Computed values

We ran r2SCAN shifted to the HSE06 gap on cesium osmium oxide (Cs4OsO4) [I4/m, no. 87] and found that its zero-frequency electronic refractive index is 1.94, its optical dielectric constant is 3.77, its refractive index at 589 nm is 2.02, its optical birefringence (λ → ∞) is 0.130, its birefringence at a wavelength of 589 nm is 0.129 and its direct absorption edge (α = 1 μm⁻¹) is 2.86 eV.

When zinc nickel oxide (ZnNi3O7) [R-3, no. 148] is calculated with r2SCAN+U shifted to the HSE06 gap, the zero-frequency electronic refractive index is 2.79, the optical dielectric constant is 7.80, the refractive index at 589 nm is 3.14, the optical birefringence (λ → ∞) is 0.458, the birefringence at a wavelength of 589 nm is 0.606 and the direct absorption edge (α = 1 μm⁻¹) is 2.71 eV.

When C14H4N2O8Pb2 [C2/c, no. 15] is calculated with r2SCAN+rVV10 shifted to the HSE06 gap, the zero-frequency electronic refractive index is 1.92, the optical dielectric constant is 3.68, the refractive index at 589 nm is 1.99, the optical birefringence (λ → ∞) is 0.315, the birefringence at a wavelength of 589 nm is 0.357 and the Abbe value is 18.

We ran r2SCAN+rVV10 shifted to the HSE06 gap on Li2PuCl8 [C2/m] and found that its zero-frequency electronic refractive index is 1.74, its optical dielectric constant is 3.04, its refractive index at 589 nm is 1.80, its optical birefringence (λ → ∞) is 0.226, its birefringence at a wavelength of 589 nm is 0.274 and its direct absorption edge (α = 1 μm⁻¹) is 2.60 eV.

We ran r2SCAN+U+rVV10 shifted to the HSE06 gap on InCrVCl6 [P312] and found that its zero-frequency electronic refractive index is 2.06, its optical dielectric constant is 4.23, its refractive index at 589 nm is 1.75, its optical birefringence (λ → ∞) is 0.013, its birefringence at a wavelength of 589 nm is 0.010 and its direct absorption edge (α = 1 μm⁻¹) is 1.75 eV.

When Ag2BS4Sb [Pmn2_1, no. 31] is calculated with r2SCAN shifted to the HSE06 gap, the zero-frequency electronic refractive index is 2.89, the optical dielectric constant is 8.37, the refractive index at 589 nm is 3.44, the optical birefringence (λ → ∞) is 0.579, the birefringence at a wavelength of 589 nm is 1.260 and the direct absorption edge (α = 1 μm⁻¹) is 2.12 eV.

When CaAsS3 [P21/c] is calculated with r2SCAN shifted to the HSE06 gap, the zero-frequency electronic refractive index is 2.39, the optical dielectric constant is 5.71, the refractive index at 589 nm is 2.53, the optical birefringence (λ → ∞) is 0.059, the birefringence at a wavelength of 589 nm is 0.069 and the Abbe value is 12.

We ran r2SCAN+rVV10 shifted to the HSE06 gap on RbTlGeSeS2 [C2/m] and found that its zero-frequency electronic refractive index is 2.36, its optical dielectric constant is 5.58, its refractive index at 589 nm is 2.56, its optical birefringence (λ → ∞) is 0.127, its birefringence at a wavelength of 589 nm is 0.135 and its direct absorption edge (α = 1 μm⁻¹) is 2.75 eV.

When Na2S3 [C2/c] is calculated with r2SCAN shifted to the HSE06 gap, the zero-frequency electronic refractive index is 2.09, the optical dielectric constant is 4.36, the refractive index at 589 nm is 2.19, the optical birefringence (λ → ∞) is 0.572, the birefringence at a wavelength of 589 nm is 0.669 and the direct absorption edge (α = 1 μm⁻¹) is 3.05 eV.

We ran r2SCAN shifted to the HSE06 gap on tantalum cobalt arsenide (Ta4Co5As5) [I-4, no. 82] and found that its zero-frequency electronic refractive index is 3.96, its optical dielectric constant is 15.7, its refractive index at 589 nm is 4.89, its optical birefringence (λ → ∞) is 0.016, its birefringence at a wavelength of 589 nm is 0.085 and its direct absorption edge (α = 1 μm⁻¹) is 2.04 eV.

When C6H6N4O3Pb [P-1, no. 2] is calculated with r2SCAN+rVV10 shifted to the HSE06 gap, the zero-frequency electronic refractive index is 1.93, the optical dielectric constant is 3.72, the refractive index at 589 nm is 1.99, the optical birefringence (λ → ∞) is 0.434, the birefringence at a wavelength of 589 nm is 0.487 and the Abbe value is 20.

When ordered Ga1.5Al0.5O3 [R-3, no. 148] is calculated with r2SCAN shifted to the HSE06 gap, the zero-frequency electronic refractive index is 1.86, the optical dielectric constant is 3.48, the refractive index at 589 nm is 1.89, the optical birefringence (λ → ∞) is 0.024, the birefringence at a wavelength of 589 nm is 0.024 and the Abbe value is 57.